Simulation summary

CoMnO$_{2}$(BO$_{3}$) (P2$_{1}$/c, no. 14); r²SCAN+U; highest magnetic moment on any atom: 2.54 Bohr magnetons; magnetic polarization J: 0.00 T; lowest energy among non-FM spin configurations, referenced to FM: -7 meV per magnetic atom
Ni3Se4 (Fd-3m), (111) surface; r²SCAN; surface energy γ: 0.68 J m-2
Co$_{2}$Ru$_{5}$ (P$\bar{6}$, no. 174); r²SCAN; highest magnetic moment on any atom: 1.63 Bohr magnetons; magnetic polarization J: 0.00 T; magnitude of the spin polarization at the Fermi level: 0.00 %; lowest energy among non-FM spin configurations, referenced to FM: -23 meV per magnetic atom
SrCa2Cr2O7 (Cmcm); r²SCAN+U; total magnetic moment per atom: 0.00 Bohr magnetons per atom
BiCuTiO$_{4}$ (Pc, no. 7); r²SCAN+rVV10; density: 7.15 g/cc; energy relative to competing phases: 39 meV atom⁻¹; cohesive energy: 5.32 eV atom⁻¹
ordered GeSe$_{0.8}$S$_{0.2}$ (Pnma, no. 62); r²SCAN+rVV10; total magnetic moment per atom: 0.00 Bohr magnetons per atom
TiAsO$_{3}$ (C2/c, no. 15); r²SCAN+U+rVV10; theoretical VBM–CBM gap: 0.55 eV
SrGe$_{6}$ (R$\bar{3}$m, no. 166), start: HSE06; G₀W₀@HSE06 with spin-orbit coupling; G₀W₀ margin of the topological class: 0.07 eV; E$_{inv}$ (G0W0, negative for inverted bands): -0.07 eV; persistent inversion energy in the single-shot GW approximation: -0.07 eV